Relaxed structures from a DFT study of Fe on Al's site at the threading mixed (a+c) dislocation in AlN (P63mc)

They can include metastable forms and reference structures, such as a clean host or a free molecule. Learned potentials proposed many of the starting structures, and made any amorphous part.

The defect in the dipole's cell (Al335FeN336, net moment 5 μB), relaxed in r2SCAN:
672
Lattice="18.421 -18.8895 1.8583 18.7425 18.8895 -2.6399 0 0 9.9566" pbc="T T T"
N 22.891 11.658 -1.551
N 16.708 11.744 -1.471
Al 27.487 7.236 -1.412
N 19.829 11.699 -1.429
N 15.308 14.505 -1.355
Al 25.936 9.856 -1.274
N 21.552 14.378 -1.285
N 18.465 14.421 -1.249
Al 24.433 7.21 -1.083
Al 13.502 9.941 -1.143
Al 26.067 4.582 -1.047
Al 15.113 7.203 -0.996
Al 22.873 9.874 -1.004
Al 24.459 12.522 -1.024
N 20.381 17.098 -0.979
N 17.297 17.155 -0.969
Al 18.26 7.214 -0.884
Al 21.367 7.203 -0.912
Al 16.656 9.921 -0.94
Al 19.786 9.896 -0.894
Al 15.144 12.657 -0.928
Al 27.891 2.032 -0.771
Al 16.836 4.514 -0.796
Al 19.959 4.518 -0.768
Al 23.036 4.521 -0.843
Al 18.299 12.602 -0.796
Al 21.403 12.571 -0.827
Al 31.402 1.251 -0.677
Al 24.847 1.852 -0.674
Al 34.488 0.986 -0.648
Al 18.683 1.818 -0.576
Al 21.77 1.819 -0.601
Al 16.952 15.335 -0.6
Al 20.064 15.284 -0.579
Al 29.577 -0.485 -0.525
Al 23.59 -0.879 -0.38
Al 26.66 -0.799 -0.387
N 31.872 4.677 -0.307
Al 18.895 18.01 -0.278
Al 25.457 -3.562 -0.107
Al 9.439 0.451 -0.072
Al 33.413 3.706 -0.098
N 30.448 -4.263 0.044
N 7.096 4.415 -0.013
Al 28.643 -3.44 0.095
Al 6.548 0.776 0.053
Al 3.49 0.866 0.06
Al 27.195 -6.24 0.189
Al 13.18 -3.684 0.235
N 28.981 4.643 0.325
N 8.838 7.102 0.308
Al 5.43 3.537 0.388
N 10.376 4.271 0.484
N 27.438 7.251 0.468
N 10.41 9.92 0.466
Al 30.373 -6.137 0.562
N 8.716 -4.669 0.63
Al 8.62 3.433 0.604
N 25.897 9.882 0.611
Al 11.768 -6.375 0.707
Al 30.551 3.875 0.725
Al 7.197 6.208 0.704
N 11.968 7.118 0.66
N 7.17 -7.276 0.787
N 26.053 4.56 0.833
N 24.413 7.212 0.803
N 13.523 9.946 0.774
N 32.633 -1.582 0.908
Al 29.017 6.402 0.884
N 15.128 7.193 0.917
N 22.849 9.889 0.888
N 24.41 12.56 0.863
Al 10.257 -9.022 0.974
Al 10.271 -3.88 0.997
N 13.68 4.411 0.968
N 23.045 4.508 1.05
Al 10.365 6.125 1.048
N 18.269 7.209 1.02
N 21.365 7.201 0.983
Al 27.471 9.007 1.037
N 16.664 9.926 0.968
N 19.778 9.906 1.006
N 15.156 12.672 0.98
Al 32.231 -3.41 1.098
N 27.939 1.955 1.112
N 16.856 4.494 1.112
N 19.976 4.505 1.132
N 18.285 12.621 1.107
N 21.37 12.597 1.07
Al 8.743 -6.417 1.199
N 5.816 -4.576 1.162
N 31.423 1.387 1.22
N 24.873 1.824 1.225
Al 11.94 8.974 1.204
N 29.554 -0.528 1.346
N 34.495 1.034 1.258
N 12.502 1.61 1.331
N 15.609 1.761 1.317
N 18.705 1.799 1.326
N 21.793 1.801 1.3
Al 25.981 6.347 1.306
N 20.012 15.319 1.321
N 16.907 15.357 1.304
Al 27.622 3.746 1.388
Al 13.558 6.258 1.423
Al 24.407 8.986 1.368
Al 13.521 11.782 1.371
N 7.79 -1.971 1.496
N 20.528 -0.909 1.535
N 23.61 -0.9 1.519
N 26.67 -0.836 1.506
Al 12.163 3.438 1.544
Al 22.928 6.306 1.543
Al 15.078 9.022 1.465
Al 22.907 11.653 1.537
N 4.719 -1.837 1.601
N 11.32 -1.333 1.633
N 14.354 -0.997 1.637
N 17.442 -0.92 1.571
Al 34.257 -0.799 1.605
Al 24.616 3.633 1.64
Al 16.716 6.314 1.6
Al 19.839 6.311 1.635
Al 18.221 9.013 1.584
Al 21.331 8.99 1.552
Al 16.692 11.727 1.599
Al 19.826 11.688 1.65
N 18.848 18.05 1.62
N 22.322 -14.388 1.711
N 19.206 -14.339 1.725
Al 7.379 -3.752 1.725
N 22.349 -3.619 1.737
Al 31.314 -0.51 1.749
Al 15.324 3.581 1.72
Al 15.26 14.458 1.698
N 19.248 -3.616 1.757
N 25.481 -3.591 1.799
N 9.412 0.483 1.791
Al 18.453 3.613 1.778
Al 21.551 3.611 1.753
N 33.388 3.784 1.773
Al 18.438 14.393 1.824
Al 21.537 14.356 1.798
Al 18.834 -17.98 1.942
N 16.152 -14.27 1.881
N 20.934 -11.686 1.873
N 24.082 -11.735 1.934
N 22.552 -9.019 1.938
N 20.943 -6.317 1.879
N 24.07 -6.32 1.919
N 16.177 -3.636 1.866
N 6.556 0.816 1.943
Al 23.377 0.918 1.939
Al 26.477 0.998 1.877
Al 29.578 1.385 1.909
N 17.836 -11.645 1.971
N 19.433 -8.992 1.96
N 17.846 -6.309 1.963
Al 4.387 -3.646 1.977
N 28.669 -3.471 1.996
Al 14.129 0.832 2.012
N 3.508 0.895 1.958
Al 17.2 0.896 1.993
Al 20.286 0.905 1.977
Al 33.036 2.003 2.027
N 16.345 -8.98 2.131
N 25.698 -9.025 2.062
N 27.221 -6.26 2.098
N 13.155 -3.76 2.102
Al 17.275 17.118 2.104
Al 20.355 17.071 2.097
Al 20.73 -15.298 2.212
N 14.769 -11.608 2.245
N 14.781 -6.342 2.185
Al 19.022 -1.803 2.211
Al 22.107 -1.8 2.186
Al 25.198 -1.761 2.196
Al 28.294 -1.624 2.193
Al 11.172 0.521 2.178
Al 17.662 -15.259 2.291
Al 15.95 -1.826 2.285
Al 9.485 -1.489 2.332
Al 6.338 -1.02 2.277
Al 3.235 -0.926 2.332
N 5.452 3.571 2.295
Al 19.375 -12.581 2.45
Al 22.475 -12.617 2.425
N 13.269 -8.974 2.447
Al 20.819 -4.507 2.38
Al 23.939 -4.496 2.402
Al 12.9 -1.97 2.396
Al 20.986 -9.902 2.513
Al 19.409 -7.199 2.527
Al 22.511 -7.21 2.498
N 30.41 -6.138 2.481
Al 17.744 -4.507 2.455
Al 27.115 -4.411 2.542
N 8.634 3.436 2.493
N 30.416 3.711 2.496
Al 16.319 -12.536 2.639
Al 17.903 -9.879 2.619
Al 24.108 -9.929 2.559
Al 25.651 -7.193 2.604
N 11.717 -6.345 2.586
Al 8.189 1.592 2.649
N 7.225 6.226 2.613
N 11.727 -11.598 2.665
Al 16.348 -7.203 2.693
Al 14.721 -4.553 2.654
Al 5.107 1.741 2.654
Al 2.023 1.8 2.656
Al 27.249 -9.944 2.756
N 10.145 -3.663 2.768
Al 31.96 4.608 2.806
N 28.958 6.364 2.764
Al 14.842 -9.856 2.878
N 10.206 -8.997 2.855
Al 28.8 -7.118 2.87
N 27.424 8.982 2.921
Al 13.297 -12.484 3.035
Al 13.298 -7.21 3.009
N 32.171 -3.432 2.98
Al 7.099 4.375 3.049
N 10.42 6.126 2.97
N 8.688 -6.364 3.078
Al 11.705 -4.556 3.102
Al 30.436 -4.301 3.073
N 11.974 8.963 3.122
N 25.929 6.314 3.192
Al 11.79 -9.855 3.263
N 27.523 3.673 3.253
N 13.585 6.243 3.333
N 24.37 8.969 3.257
N 13.545 11.795 3.286
Al 10.263 -7.249 3.448
N 12.144 3.449 3.436
Al 29.091 4.62 3.442
N 22.888 6.282 3.437
Al 8.809 7.09 3.368
N 15.095 9.021 3.376
N 21.312 8.984 3.448
N 22.89 11.658 3.427
N 34.218 -0.767 3.497
N 24.552 3.593 3.532
N 16.711 6.301 3.505
N 19.815 6.295 3.535
N 18.219 9.013 3.487
Al 10.38 9.914 3.529
N 16.704 11.747 3.508
N 19.828 11.7 3.549
N 7.28 -3.667 3.591
N 31.293 -0.528 3.62
N 15.302 3.561 3.627
Al 10.422 4.298 3.57
Al 27.487 7.237 3.566
N 15.289 14.51 3.618
Al 8.834 -4.627 3.747
N 18.419 3.587 3.681
N 21.503 3.579 3.652
Al 11.95 7.128 3.72
Al 25.936 9.856 3.705
N 18.46 14.422 3.728
N 21.55 14.378 3.693
N 18.849 -17.949 3.843
N 23.327 0.879 3.84
N 26.428 0.954 3.779
N 29.533 1.326 3.798
Al 13.5 9.946 3.836
Al 7.218 -7.259 3.885
N 4.32 -3.601 3.868
N 14.102 0.798 3.908
N 17.164 0.863 3.893
N 20.242 0.872 3.878
N 33.022 2.05 3.906
Al 26.067 4.582 3.931
Al 24.433 7.21 3.895
Al 32.625 -1.659 3.975
Al 13.657 4.453 4.029
Al 15.112 7.205 3.982
Al 16.654 9.923 4.038
Al 22.873 9.874 3.974
Al 24.458 12.522 3.954
Al 15.136 12.66 4.048
N 20.379 17.099 3.999
N 17.293 17.155 4.008
N 20.747 -15.27 4.114
N 18.98 -1.837 4.11
N 22.067 -1.834 4.087
N 25.163 -1.8 4.097
N 28.251 -1.683 4.086
N 11.154 0.552 4.053
Al 23.036 4.521 4.135
Al 18.259 7.215 4.094
Al 21.366 7.203 4.066
Al 19.785 9.897 4.084
N 17.667 -15.227 4.187
N 15.909 -1.864 4.181
N 9.427 -1.383 4.234
N 6.28 -0.967 4.179
N 3.179 -0.881 4.232
Al 27.89 2.032 4.206
Al 16.836 4.515 4.182
Al 19.959 4.519 4.21
Al 18.297 12.603 4.182
Al 21.403 12.571 4.152
N 19.374 -12.561 4.347
N 22.487 -12.594 4.328
Al 5.829 -4.598 4.259
N 17.701 -4.535 4.349
N 20.788 -4.529 4.28
N 23.919 -4.52 4.308
N 12.881 -2.025 4.275
Al 34.483 0.982 4.329
Al 31.4 1.247 4.301
Al 24.846 1.852 4.304
N 20.98 -9.894 4.413
N 19.384 -7.208 4.423
N 22.501 -7.218 4.402
Al 12.503 1.675 4.401
Al 15.592 1.791 4.391
Al 18.683 1.818 4.402
Al 21.77 1.819 4.377
Al 16.948 15.336 4.376
Al 20.062 15.285 4.398
N 16.303 -12.512 4.525
N 17.882 -9.871 4.511
N 24.119 -9.924 4.467
N 25.659 -7.206 4.517
N 14.66 -4.588 4.538
N 27.104 -4.446 4.453
Al 29.57 -0.488 4.456
N 8.138 1.655 4.54
Al 17.365 -17.038 4.569
N 16.305 -7.216 4.582
Al 7.738 -2.045 4.595
Al 17.426 -0.896 4.649
Al 20.507 -0.891 4.612
Al 23.588 -0.879 4.598
Al 26.656 -0.799 4.589
N 1.979 1.842 4.556
N 5.065 1.788 4.554
N 27.276 -9.955 4.673
Al 4.689 -1.869 4.679
Al 11.29 -1.214 4.728
Al 14.341 -0.955 4.712
N 31.873 4.677 4.671
Al 18.894 18.01 4.7
Al 19.244 -14.372 4.807
Al 22.344 -14.417 4.785
N 14.803 -9.861 4.764
N 28.83 -7.137 4.787
Al 19.234 -3.598 4.836
Al 22.327 -3.6 4.811
N 13.253 -12.5 4.913
N 13.242 -7.236 4.894
Al 25.451 -3.564 4.869
Al 9.438 0.451 4.906
Al 33.413 3.704 4.88
Al 16.212 -14.31 4.974
Al 20.948 -11.699 4.951
Al 24.077 -11.747 5.002
Al 19.444 -8.989 5.042
Al 22.547 -9.016 5.012
Al 17.852 -6.296 5.047
Al 20.935 -6.304 4.957
Al 24.05 -6.304 4.992
N 11.621 -4.635 4.97
N 30.362 -4.288 4.962
Al 16.176 -3.609 4.951
Al 6.548 0.776 5.031
Al 3.489 0.866 5.038
N 7.095 4.414 4.965
Al 17.872 -11.659 5.058
N 11.742 -9.878 5.145
Al 25.677 -9.024 5.129
Al 28.624 -3.449 5.076
Al 16.373 -8.978 5.22
Al 27.19 -6.241 5.166
Al 13.18 -3.684 5.213
Al 14.825 -11.63 5.338
N 10.205 -7.28 5.327
Al 14.802 -6.322 5.279
N 28.981 4.644 5.303
N 8.838 7.101 5.286
Al 5.429 3.536 5.366
N 27.438 7.251 5.446
N 10.406 9.915 5.446
Al 13.313 -8.986 5.542
Al 30.352 -6.125 5.532
N 10.376 4.27 5.462
N 8.716 -4.669 5.608
Al 8.62 3.433 5.582
N 11.968 7.117 5.638
N 25.897 9.882 5.589
Al 11.768 -6.375 5.685
Al 30.552 3.875 5.702
Al 7.197 6.207 5.682
Al 11.788 -11.625 5.763
N 7.17 -7.276 5.766
N 26.052 4.561 5.811
N 24.413 7.212 5.782
N 13.528 9.942 5.753
N 24.41 12.56 5.841
N 32.623 -1.587 5.885
N 13.68 4.411 5.946
Al 29.018 6.402 5.862
N 15.129 7.191 5.895
N 16.665 9.926 5.945
N 22.849 9.889 5.866
Al 10.256 -9.022 5.952
Al 10.271 -3.88 5.975
N 23.044 4.508 6.028
Al 10.365 6.125 6.026
N 18.269 7.209 5.998
N 21.365 7.201 5.962
Al 27.471 9.008 6.016
N 19.779 9.905 5.984
N 21.371 12.597 6.048
N 15.16 12.678 5.959
N 5.816 -4.576 6.14
Al 32.226 -3.408 6.103
N 27.937 1.958 6.09
N 16.857 4.494 6.09
N 19.975 4.505 6.11
N 18.287 12.621 6.085
Al 8.743 -6.417 6.178
N 34.492 1.033 6.234
N 31.423 1.387 6.197
N 24.87 1.827 6.203
Al 11.941 8.974 6.181
N 29.547 -0.522 6.328
N 12.502 1.61 6.309
N 15.608 1.761 6.295
N 18.705 1.799 6.304
N 21.792 1.802 6.278
Al 25.981 6.348 6.284
Al 24.407 8.986 6.346
Al 13.527 11.779 6.35
N 20.018 15.32 6.299
N 16.925 15.36 6.281
Al 27.622 3.748 6.365
Al 13.558 6.258 6.401
Al 15.08 9.02 6.443
N 17.321 -16.997 6.467
N 7.79 -1.971 6.474
N 17.442 -0.92 6.55
N 20.527 -0.909 6.513
N 23.605 -0.899 6.498
N 26.657 -0.825 6.481
Al 12.163 3.438 6.522
Al 22.928 6.306 6.521
Al 21.331 8.99 6.531
Al 22.908 11.653 6.516
N 4.718 -1.837 6.579
N 11.319 -1.333 6.611
N 14.354 -0.997 6.615
Al 34.254 -0.799 6.582
Al 24.615 3.635 6.619
Al 16.716 6.313 6.578
Al 19.839 6.311 6.613
Al 18.222 9.013 6.562
Al 16.695 11.726 6.576
Al 19.827 11.687 6.628
N 18.853 18.051 6.598
N 22.322 -14.388 6.689
N 19.205 -14.34 6.703
Al 7.379 -3.752 6.703
N 19.246 -3.616 6.736
N 22.343 -3.619 6.715
Al 31.308 -0.509 6.728
Al 15.324 3.581 6.699
Al 21.55 3.611 6.732
Al 15.292 14.458 6.691
N 16.177 -3.636 6.844
N 25.464 -3.591 6.777
N 9.412 0.483 6.769
Al 18.453 3.612 6.756
N 33.388 3.784 6.751
Al 18.448 14.392 6.803
Al 21.54 14.356 6.776
Al 18.832 -17.981 6.92
N 16.151 -14.271 6.859
N 20.933 -11.686 6.851
N 24.081 -11.735 6.912
N 17.836 -11.645 6.95
N 19.432 -8.992 6.939
N 22.552 -9.019 6.916
N 17.846 -6.309 6.941
N 20.942 -6.318 6.857
N 24.067 -6.321 6.898
N 28.588 -3.436 6.948
N 6.556 0.816 6.921
N 3.507 0.895 6.936
Al 23.375 0.919 6.917
Al 26.473 1.004 6.855
Al 29.577 1.389 6.887
N 25.697 -9.026 7.04
Al 4.387 -3.646 6.955
Al 14.129 0.832 6.99
Al 17.2 0.896 6.972
Al 20.285 0.905 6.955
Al 33.035 2.003 7.005
N 16.345 -8.98 7.109
N 27.218 -6.257 7.078
N 13.154 -3.76 7.08
Al 17.283 17.121 7.083
Al 20.359 17.071 7.075
Al 20.73 -15.298 7.19
N 14.77 -11.608 7.223
N 14.781 -6.343 7.163
Al 19.021 -1.803 7.19
Al 22.104 -1.8 7.164
Al 25.194 -1.76 7.173
Al 28.274 -1.613 7.166
Al 11.172 0.521 7.156
Al 17.661 -15.26 7.269
Al 15.95 -1.826 7.263
Al 9.484 -1.489 7.31
Al 6.338 -1.02 7.255
Al 3.234 -0.926 7.31
N 5.452 3.572 7.274
Al 19.374 -12.582 7.428
Al 22.475 -12.617 7.404
N 13.269 -8.974 7.425
Al 17.743 -4.507 7.434
Al 20.817 -4.507 7.359
Al 23.932 -4.497 7.381
Al 12.9 -1.97 7.374
Al 20.985 -9.902 7.492
Al 24.108 -9.929 7.537
Al 19.408 -7.2 7.505
Al 22.51 -7.211 7.476
N 30.414 -6.179 7.454
Al 27.1 -4.405 7.521
N 8.634 3.436 7.472
N 30.416 3.71 7.473
Al 16.319 -12.537 7.617
N 11.727 -11.598 7.643
Al 17.903 -9.879 7.597
Al 25.65 -7.193 7.582
N 11.717 -6.344 7.564
Al 14.721 -4.553 7.632
Al 8.189 1.592 7.627
Al 5.107 1.741 7.633
Al 2.023 1.8 7.634
N 7.226 6.226 7.592
Al 27.247 -9.947 7.735
Al 16.347 -7.203 7.671
N 10.145 -3.663 7.746
N 28.959 6.363 7.742
N 10.206 -8.997 7.833
Al 28.796 -7.124 7.848
Al 31.96 4.607 7.784
Al 14.842 -9.856 7.856
N 10.42 6.126 7.949
N 27.424 8.982 7.899
Al 13.297 -12.484 8.013
Al 13.298 -7.21 7.988
Fe 30.415 -4.254 8.038
N 32.232 -3.391 7.996
Al 7.099 4.375 8.027
N 8.688 -6.364 8.057
Al 11.705 -4.556 8.08
N 11.975 8.963 8.099
Al 11.79 -9.855 8.241
N 27.524 3.673 8.231
N 25.929 6.314 8.17
N 24.37 8.969 8.235
N 13.585 6.243 8.312
Al 8.809 7.09 8.347
N 13.553 11.789 8.266
Al 10.263 -7.25 8.426
N 12.144 3.449 8.415
Al 29.091 4.619 8.42
N 22.888 6.282 8.416
N 15.097 9.019 8.354
N 21.312 8.984 8.427
N 34.231 -0.756 8.474
N 24.552 3.593 8.511
Al 10.422 4.298 8.548
N 16.712 6.3 8.484
N 19.816 6.294 8.514
N 18.22 9.012 8.465
Al 10.383 9.915 8.507
N 7.281 -3.667 8.569
N 31.299 -0.523 8.598
N 15.302 3.561 8.605
N 21.504 3.579 8.631
Al 8.834 -4.627 8.725
N 18.419 3.587 8.66
Al 11.95 7.127 8.698
N 18.848 -17.949 8.821
N 4.322 -3.601 8.846
N 23.328 0.879 8.819
N 26.43 0.954 8.758
N 29.535 1.328 8.777
Al 7.218 -7.259 8.863
N 14.103 0.798 8.886
N 17.165 0.863 8.871
N 20.243 0.872 8.856
N 33.025 2.052 8.886
Al 32.645 -1.637 8.962
N 11.154 0.552 9.031
Al 13.657 4.453 9.007
N 20.746 -15.27 9.092
N 18.981 -1.837 9.089
N 22.069 -1.834 9.066
N 25.167 -1.8 9.076
N 28.258 -1.681 9.069
N 17.666 -15.227 9.165
Al 5.831 -4.599 9.238
N 15.909 -1.865 9.159
N 9.427 -1.383 9.213
N 6.281 -0.966 9.158
N 3.182 -0.88 9.21
N 19.374 -12.561 9.325
N 22.488 -12.594 9.306
N 17.702 -4.535 9.328
N 20.79 -4.529 9.259
N 23.924 -4.519 9.289
N 12.881 -2.025 9.253
N 20.981 -9.894 9.392
N 24.119 -9.923 9.445
N 19.384 -7.208 9.401
N 22.503 -7.218 9.38
N 27.121 -4.441 9.442
Al 12.503 1.675 9.38
Al 15.592 1.791 9.369
Al 17.364 -17.038 9.547
N 16.303 -12.512 9.503
N 17.882 -9.871 9.489
N 25.663 -7.204 9.496
N 14.66 -4.588 9.517
N 8.139 1.655 9.519
N 1.98 1.843 9.534
N 5.066 1.788 9.532
N 16.305 -7.216 9.56
Al 7.738 -2.045 9.573
Al 17.426 -0.896 9.627
Al 20.508 -0.891 9.591
N 27.277 -9.953 9.652
N 14.804 -9.861 9.743
Al 4.69 -1.87 9.657
Al 11.29 -1.214 9.706
Al 14.341 -0.955 9.691
Al 19.244 -14.372 9.785
Al 22.344 -14.417 9.763
N 28.84 -7.129 9.768
Al 19.235 -3.598 9.814
Al 22.329 -3.6 9.79
N 13.253 -12.501 9.892
Al 20.948 -11.699 9.93
N 13.242 -7.237 9.872
Al 20.936 -6.304 9.935
N 11.621 -4.635 9.949
Al 16.177 -3.609 9.929
Al 16.212 -14.31 9.952
Al 17.872 -11.659 10.036
Al 24.077 -11.747 9.981
Al 19.444 -8.989 10.02
Al 22.547 -9.016 9.991
Al 17.852 -6.296 10.025
Al 24.052 -6.304 9.97
N 11.742 -9.878 10.123
Al 25.678 -9.023 10.108
Al 16.373 -8.978 10.198
Al 14.825 -11.63 10.316
N 10.205 -7.28 10.306
Al 14.802 -6.322 10.258
Al 13.313 -8.986 10.52
Al 11.788 -11.626 10.742
N 17.325 -16.994 11.445
